Relaxed structures from a DFT study of S on Pd's site in free-standing monolayer PdS2 (pentagonal)

They can include metastable forms and reference structures, such as a clean host or a free molecule. Learned potentials proposed many of the starting structures, and made any amorphous part.

A slab (Pd23S49, charge -1, net moment 1 μB), relaxed in HSE06:
72
Lattice="16.2796 11.0471 0 -16.2796 11.0471 0 0 0 17" pbc="T T F"
S -13.7 11.332 7.343
S -13.41 9.41 7.46
S -1.149 12.287 7.697
S 4.281 12.262 7.708
S -2.73 15.057 7.673
S 2.715 15.068 7.695
S 4.348 17.779 7.712
S -1.147 17.851 7.678
S -6.552 6.74 7.813
S 9.683 6.729 7.771
S -2.733 9.497 7.766
S 2.679 9.497 7.797
S 8.11 9.493 7.772
S -6.616 12.263 7.803
S 9.715 12.257 7.816
S 8.137 15.016 7.752
S -1.125 6.728 7.922
S 4.248 6.692 7.92
S -8.169 9.495 7.868
S 13.558 9.565 7.882
S -8.221 14.988 7.916
S -2.706 3.962 7.964
S -1.103 1.198 8.24
Pd -3.294 11.669 8.342
Pd 2.131 11.68 8.342
Pd 4.85 14.415 8.348
Pd -0.575 14.455 8.292
Pd -3.29 17.198 8.336
Pd 2.166 17.235 8.306
S 2.636 3.929 8.355
Pd -8.699 6.11 8.422
Pd -11.367 8.859 8.445
Pd -6.002 8.901 8.438
Pd -0.591 8.92 8.44
Pd 4.83 8.881 8.428
Pd 10.256 8.882 8.412
Pd 7.55 11.65 8.384
Pd -6.022 14.415 8.399
Pd -3.29 6.134 8.503
Pd 7.548 6.117 8.472
Pd 10.266 14.412 8.459
Pd -0.583 19.977 8.485
Pd -8.736 11.641 8.557
Pd 12.963 11.679 8.611
Pd 2.131 6.152 8.67
Pd -0.602 3.393 8.792
Pd 4.807 3.323 8.919
S -3.844 13.829 8.941
S 1.565 13.847 8.932
S 0.003 16.618 8.898
S 1.633 19.434 8.928
S 6.983 8.289 9.049
S 5.393 11.05 8.989
S -5.428 11.062 9.026
S -0.022 11.095 8.982
S 6.987 13.802 8.997
S 5.415 16.548 9.008
S -5.428 16.567 8.997
S -3.872 19.322 9.045
S -5.447 5.52 9.09
S -9.23 8.233 9.137
S -3.852 8.308 9.062
S 1.548 8.353 9.119
S 10.787 11.022 9.102
S -3.897 2.783 9.202
S 5.43 5.533 9.183
S -0.039 5.58 9.287
S -12.274 12.232 9.339
S -9.242 13.785 9.285
S -10.738 10.892 9.433
S -0.147 21.99 9.503
S 1.463 2.866 9.657
